First-principles data

At the r²SCAN level, Al2B2PSbAs2 in P1, no. 1 shows an alloy formation enthalpy from the Cm parent compounds Al2B2PAs3 and Al2B2PSb3 of 58.35 meV atom⁻¹.